DFT results

[r²SCAN] Ru (space group P6₃/mmc), Al_Ru at the (10-12) CTB (remark: not checked against measurements; the reference site may not be converged): E_seg at the tighter in-plane site of the fault, negative for binding = -0.526 eV